hexagonal AlCr2B (space group P6_3/mmc, #194), -1.6% uniaxial strain along [11-20] | LDA | volume: 11 Å³/atom
TiCoNiGa (space group I-4m2), at 4 GPa | PBEsol+SOC | density of states within about 0.2 eV of the Fermi level: 0.689 states/eV per atom
cubic BaAsO3 (space group Fm-3m, #225) | HSE06 | theoretical smallest direct gap: 2.802 eV
tetragonal AlY4Mg3 (space group P4/mmm, #123) | optB86b-vdW | volume: 26 Å³/atom
trigonal SnHf2S3Se3 (space group P3m1, #156), +1.5% biaxial strain in the (0001) plane | HSE06+D3(BJ) | theoretical band gap: 1.0 eV
double perovskite TaAlSr2O6 | MGGAC | theoretical band gap: 4.3 eV
cubic Cu4PdSr (space group F-43m, #216) | HISS+SOC | density of states within about 0.2 eV of the Fermi level: 0.181 states/eV per atom
orthorhombic W3Nb (space group Immm, #71), at 8 GPa | r2SCAN+SOC | volume: 16 Å³/atom
tetragonal Sn7Pd5 (space group I4mm, #107) | optB88-vdW | density of states within about 0.4 eV of the Fermi level: 0.398 states/eV per atom
trigonal Hg5MgSe4Te2 (space group P3m1, #156), -2% biaxial strain in the (0001) plane | LC-ωPBE | theoretical band gap: 4.1 eV
orthorhombic Ti3TaSi2Ge2 (space group Pmmm, #47) | MACE-MPA-0 (machine-learned potential) | lowest optical phonon at the zone centre (negative if imaginary): 20.90 cm⁻¹
hexagonal AsTeF (space group P6_3mc, #186) | r2SCAN | density: 5.495 g/cm³ | mean distance to the nearest neighbour: 2.528 Å | lattice constant a: 3.805 Å | lattice constant c: 10.68 Å | mean distance from the As site to its 3 nearest neighbours: 2.431 Å
orthorhombic KIO3 (space group Pmn2_1, #31) | r2SCAN | density: 3.994 g/cm³ | mean distance to the nearest neighbour: 2.045 Å | lattice constant a: 6.240 Å | lattice constant b: 4.448 Å | lattice constant c: 6.411 Å | mean distance from K to its 12 nearest neighbours: 3.189 Å; vs measured: KIO3 (P1): density = 3930 kg/m³ (305 K)
cubic TlPtHfLi (space group F-43m, #216) | PBEsol | formation energy: -0.6 eV/atom
Ag2InGaSeTe3 (space group P1), at 2 GPa | HSE06 | theoretical band gap: 1.2 eV
orthorhombic Hg2ZnAu6Pt3 (space group Cmm2, #35), -1% biaxial strain in the (100) plane | PBEsol | lowest optical phonon at the zone centre (negative if imaginary): 49.73 cm⁻¹
triclinic PbSnGeCSi8 (space group P1, #1) | r2SCAN | theoretical band gap: 0.0 eV
rhombohedral Tl2FBr (space group R-3m, #166) | SG4 | formation energy: -1.2 eV/atom
orthorhombic Ag3Zr6TiHf2 (space group Cmmm, #65), +3% biaxial strain in the (001) plane, other dimensions held | SevenNet-l3i5 (machine-learned potential) (remark: without LO-TO splitting) | highest zone-center phonon frequency: 167 cm-1
TiSnPtS6 (space group R3) | rVV10 | formation energy: -0.7 eV/atom
monoclinic ordered Cs2PtSTe0.5Se0.5 (space group Cm, #8), at 4 GPa | PBEsol (remark: doubtful) | static dielectric constant: 10
rhombohedral InAl4CuO8 (space group R3m, #160), on the lattice of CuAl4GaO8 | PBEsol (remark: without LO-TO splitting) | highest zone-center phonon frequency: 788 cm-1
orthorhombic Ag2Sr2AsPO8 (space group Amm2, #38), -2% uniaxial strain along [010] | vdW-DF-cx | theoretical band gap: 1.6 eV
RbKBaSrI6 (space group R3) | HSE06 | theoretical band gap: 5.1 eV
trigonal MoTaCSe2 (space group P3m1, #156) | LDA | theoretical band gap: 0.0 eV
orthorhombic ordered In0.4Ga0.6N (space group Imm2, #44) | HSE06 | volume: 13 Å³/atom
rhombohedral ordered CoPSe0.75S0.25 (space group R3, #146) | PBEsol (remark: doubtful) | static dielectric constant: 30
fergusonite NbLuO4, +0.8% uniaxial strain along [100] | HSE06 | theoretical smallest direct gap: 5.330 eV
trigonal Sn4Ge7Si (space group P3m1, #156), -1% biaxial strain in the (0001) plane | PBEsol (remark: without LO-TO splitting) | highest zone-center phonon frequency: 353 cm-1
tetragonal ordered CaSe0.5Te0.5 (space group P4/mmm, #123) | N12 | formation energy: -1.6 eV/atom
monoclinic PtCa4 (space group P2/m, #10) | r2SCAN | density of states within about 0.2 eV of the Fermi level: 0.651 states/eV per atom | shear modulus (Hill average): 6.90 GPa | Young's modulus (Hill average): 18.53 GPa | Poisson's ratio (Hill average): 0.343 | longitudinal speed of sound in a polycrystal: 3.006 km/s | transverse speed of sound in a polycrystal: 1.469 km/s
rhombohedral ordered InAs0.75Sb0.25 (space group R3m, #160), -1.5% biaxial strain in the (0001) plane | PBEsol | energy relative to the unstrained cell: 4.535 meV/atom | mean in-plane stress, positive in tension: -1.651 GPa